{"formula": "H-covered diamond(110)", "case": "reaction NH2(g) + H* → NH3(g) (abstraction by a radical) at a surface C atom, 1.07 nm² cell", "xc": "r²SCAN+rVV10", "TS distance between the N and H atoms that become bonded [Å]": 1.43, "d(C–H) at the TS (bond cleaved) [Å]": 1.24, "lower bound on the imaginary frequency of the transition state [cm^-1]": 1031}
{"formula": "β-phase Si₃N₄(0001) at coverages of 6.0 NH₂ nm⁻² and 6.0 NH nm⁻²", "case": "reaction N-SiH2(NHtBu)* + NH2 → N-SiH(NHtBu)* + NH3 (hydrogen abstraction by a radical; following N-H* + SiH2(NHtBu)2 → N-SiH2(NHtBu)* + tBuNH2; the grafted Si is bonded to one NH of the surface), cell area 1.50 nm²", "xc": "r²SCAN+rVV10", "saddle-point distance R(N···H) of the bond formed in the reaction [Å]": 1.65, "TS bond length of the scissile Si-H bond [Å]": 1.56, "lower bound on the imaginary frequency of the transition state [cm^-1]": 224}